First-principles data

We ran r2SCAN on wurtzite Ga0.75Sc0.25N containing 2.08 at.% boron relative to total cations (stress-free, one quasi-random Ga35Sc12BN48 cell, single domain) (remark: not checked against measurements) and found that its e33 is 1.43 C/m², its e31 is -0.49 C/m², its e15 is -0.23 C/m² and its effective piezoelectric stress coefficient e31,f of a clamped film is -1.12 C/m².
We ran r2SCAN on polar orthorhombic (Pca21) ZrO2 with Ca on 3.12% of the cation sites and Nb on 6.25% of the cation sites (stress-free, one quasi-random Zr29Nb2CaO64 cell, single domain, axis 1 the long one and 3 along the polarization as counted from fluorite) (remark: not checked against measurements) and found that its e33 is -1.49 C/m², its e31 is -2.20 C/m², its e32 is -1.97 C/m², its e15 is -0.32 C/m² and its e24 is 0.80 C/m².
When polar orthorhombic HfO2 (space group 29) with cation-site Al at 6.25% and compensating O vacancies on 1.56% of the O sublattice ((001) film at +1% biaxial strain, one quasi-random Hf30Al2O63 cell, single domain, axis 1 the long one and 3 along the polarization as counted from fluorite) is calculated with r2SCAN+rVV10 (remark: not checked against measurements), the e33 is -1.49 C/m², the e31 is -2.12 C/m², the e32 is -1.48 C/m², the e15 is -0.40 C/m² and the e24 is 0.79 C/m².
When Pca2_1 Hf0.5Zr0.5O2:(La,Y) with 3.12% La and 3.12% Y on the cation sublattice and 1.56% charge-compensating V_O on the O sublattice (stress-free, one quasi-random Hf15Zr15LaYO63 cell, single domain, axis 1 the long one and 3 along the polarization as counted from fluorite) is calculated with LDA (remark: not checked against measurements), the e33 is -1.68 C/m², the e31 is -1.05 C/m², the e32 is -1.63 C/m², the e15 is -0.13 C/m² and the e24 is 0.70 C/m².
We ran PBEsol on polar orthorhombic Hf0.5Zr0.5O2 containing Si on 3.12% of cation sites and uncompensated V_O on 3.12% of O sites (stress-free, one quasi-random Zr16Hf15SiO62 cell, single domain, axis 1 the long one and 3 along the polarization as counted from fluorite) (remark: not checked against measurements) and found that its e33 is -1.21 C/m², its e31 is -1.47 C/m², its e32 is -1.65 C/m², its e15 is -0.18 C/m² and its e24 is 0.64 C/m².
We ran r2SCAN+rVV10 on wurtzite Al0.75Sc0.25N containing 16.7 at.% lanthanum relative to total cations (stress-free, one quasi-random Al28Sc12La8N48 cell, single domain) (remark: not checked against measurements) and found that its e33 is 1.99 C/m², its e31 is -0.68 C/m², its e15 is -0.56 C/m² and its effective piezoelectric stress coefficient e31,f of a clamped film is -1.74 C/m².
When wurtzite Ga0.75Sc0.25N containing 8.33 at.% aluminum relative to total cations (stress-free, one quasi-random Ga32Sc12Al4N48 cell, single domain) is calculated with r2SCAN (remark: not checked against measurements), the e33 is 1.51 C/m², the e31 is -0.51 C/m², the e15 is -0.25 C/m² and the effective piezoelectric stress coefficient e31,f of a clamped film is -1.18 C/m².
When Pca2_1 ZrO2:(Gd,Ge) with 12.5% Gd and 6.25% Ge on the cation sublattice and 3.12% charge-compensating V_O on the O sublattice (stress-free, one quasi-random Zr26Gd4Ge2O62 cell, single domain, axis 1 the long one and 3 along the polarization as counted from fluorite) is calculated with LDA (remark: not checked against measurements; the polar phase is strongly distorted; functionals disagree widely), the e33 is -1.11 C/m².
When wurtzite GaN with 16.7% Zn and 16.7% Sn on the cation sublattice (stress-free, one quasi-random Ga32Zn8Sn8N48 cell, single domain) is calculated with r2SCAN+rVV10 (remark: not checked against measurements), the e33 is 0.95 C/m², the e31 is -0.50 C/m², the e15 is -0.34 C/m² and the effective piezoelectric stress coefficient e31,f of a clamped film is -0.76 C/m².
When wurtzite AlN with 16.7% Zn and 16.7% Si on the cation sublattice ((0001) film at -3% biaxial strain, one quasi-random Al32Zn8Si8N48 cell, single domain) is calculated with LDA (remark: not checked against measurements), the e33 is 0.87 C/m², the e31 is -0.79 C/m², the e15 is -0.58 C/m² and the effective piezoelectric stress coefficient e31,f of a clamped film is -1.02 C/m².
When wurtzite AlN with Mg on 25% of the cation sites and Mo on 8.33% of the cation sites (stress-free, one quasi-random Al32Mg12Mo4N48 cell, single domain) is calculated with HSE06 (remark: not checked against measurements), the e33 is 1.74 C/m², the e31 is -0.49 C/m², the e15 is -0.25 C/m² and the effective piezoelectric stress coefficient e31,f of a clamped film is -1.21 C/m².
When wurtzite AlN with 16.7% Ca and 16.7% Hf on the cation sublattice ((0001) film at -3% biaxial strain, one quasi-random Al32Ca8Hf8N48 cell, single domain) is calculated with r2SCAN (remark: not checked against measurements), the e33 is 0.97 C/m², the e31 is -0.85 C/m², the e15 is -0.56 C/m² and the effective piezoelectric stress coefficient e31,f of a clamped film is -1.26 C/m².